{"formula": "H4CdZnO4", "sg": "P2/m", "xc": "MACE-MPA-0+D3(BJ) (machine-learned potential)", "softest optical mode frequency at q = 0 (negative if unstable) [cm⁻¹]": 42.83}